With HSE06+D3, we obtain for CaClI (C2/m, monoclinic) (uniaxial strain ε = +3% along [001]) a calculated E_gap of 5.35 eV.
Calculations on Ti4ZnInN2 (P-6m2, hexagonal) (uniaxial strain ε = -3% along [1-100]) with AM05 yield a calculated E_gap of 0.00 eV.
With DFT-LDA, we obtain for NaInS2 (I-42d, tetragonal) a calculated E_gap of 1.76 eV. Measurements on NaInS2 (R-3m) find a band gap of 2.3 eV.
With PBEsol+U, we obtain for MgBeZn2O4 (P3m1, trigonal) a calculated E_gap of 2.41 eV.
With LC-ωPBE, we obtain for B2Al5As4Sb3 (R3m) a calculated E_gap of 4.02 eV.
Calculations on Ga2Al2BP5 (R3m, rhombohedral) (biaxially strained by +1.5% in the (10-10) plane, cell otherwise fixed) with DFT (PBEsol) yield a calculated E_gap of 0.72 eV.
With DFT-LDA, we obtain for BaFe2P2 (I4/mmm, tetragonal) a calculated E_gap of 0.00 eV.
With DFT-LDA, we obtain for Na2HgSiS4 (I-42m) a calculated E_gap of 1.28 eV.
Calculations on 2H-silicon carbide (biaxially strained by +2.4% in the (11-20) plane, cell otherwise fixed) with r2SCAN0 yield a calculated E_gap of 4.02 eV. In experiments on unstrained SiC (2H, P63mc), the band gap is 3.2 eV.
With hybrid DFT (HSE06), we obtain for KGa2F7 (Cmmm, orthorhombic) (fixed KSc2F7 cell) a calculated E_gap of 5.16 eV.
With hybrid DFT (HSE06), we obtain for Co2NiSn3 (C2/m, monoclinic) (fixed Co2NiAl3 cell) a calculated E_gap of 0.00 eV.
With AM05, we obtain for Al3NSb2 (I-4m2, tetragonal) a calculated E_gap of 0.00 eV.